ωB97M-V//r2SCAN+rVV10 run on dried amorphous SiO2, with strained, exposed Si and 1.4 free OH per nm², reaction O-H* + Ge2H6 → O-GeH3* + GeH4, 1.45 nm² cell (remark: not checked against measurements; one patch of a glass that a learned potential made; the slab has a lower form) finished: ΔE, separated reactants → adsorbed products = -0.43 eV, overall energy change of reaction from isolated reactants to isolated products = -0.11 eV, desorption energy of the gaseous by-product = 0.32 eV
r2SCAN+rVV10 run on HNMe2 adsorbed on W(110), with half a layer of O in threefold hollows (2×1), coverage 0.88 per nm², intact finished: net atoms-in-molecules (Bader) charge on the adsorbate = 0.12 e, work function change upon adsorption = -0.99 eV